Compound	Symmetry	Theory	Theoretical smallest direct gap [eV]	experiment
CsBiS2	R-3m	DD-RSH-CAM	2.560	CsBiS2 (β, CsSbS2 type, P21/c): band gap = 1.43 eV